DFT results

At the DD-PBE0 on HSE06 geometries level, the Ca<sub>Hf</sub>–V<sub>O</sub> complex in monoclinic HfO<sub>2</sub> (charge +1, spin 1/2, on the O site with 3 Hf at a mean 2.08 Å, about C1 symmetry, nucleus: Hf with 7 O at 2.04 to 2.23 Å, 2.23 Å from the atom with the most spin) (remark: this charge is never the stable one; the isotropic part lacks core polarization) shows an A<sub>iso</sub>(¹⁷⁷Hf) of -17.1 MHz and an axial part (A∥ − A<sub>iso</sub>)/2 of the ¹⁷⁷Hf hyperfine tensor of -0.58 MHz.
According to r2SCAN with HSE06 band edges, the point defect Y<sub>Zn</sub> in Zn<sub>4</sub>SeS<sub>3</sub> [No. 215] (alloy with an ordered atomic arrangement) (remark: a charge may not be stable; less sure for a partly filled d or f shell; the host's gap may be too narrow; the carriers may be the host's own; this method missed its lab check) has a charge-state transition level (+/-) referenced to the VBM of 2.96 eV and a charge-state transition level (+/-) under the CBM of 0.07 eV.
At the HSE06 on r2SCAN geometries level, an In atom (bonded to 6 O; 3.63 Å from the defect) at an O vacancy holding one H (charge +1; as H on metal; the missing O was bonded to 3 Ga; nearest metals Ga at 1.8 Å, Ga at 1.8 Å, Ga at 3.3 Å, Ga at 3.4 Å and Ga at 3.4 Å) in amorphous multicomponent oxide with In, Ga and Zn cations in a mole ratio of 1:3:2 (remark: such values missed their lab check, which had only other elements; a learned potential made the glass) shows a ¹¹⁵In quadrupolar coupling constant C_Q of -274 MHz.
According to r²SCAN, As on Mg's site in MgZn7Se8 [F-43m] (an ordered alloy) has a minimum As–Zn interatomic distance in charge state -1 of 2.49 Å and a displacement of As from the lattice site in charge state -1 of 0.86 Å.